Simulation summary

quadruple perovskite LaCu3Cr4O12 was studied in r2SCAN+U with independent particles and r2SCAN+U's gap, at long wavelengths, where its independent-particle birefringence Δn in the long-wavelength limit equals 0.000 and its n(0) (IPA) equals 3.77.
Within Boltzmann equation in r2SCAN+U, NiGaW2O8 (space group Pc, no. 7) is found to have a relative contribution of phonon coherences to the lattice thermal conductivity at 300 K (BTE, r2SCAN+U) of 8.12 % and a mean relative phonon linewidth at 300 K (r2SCAN+U) of 1.9 %.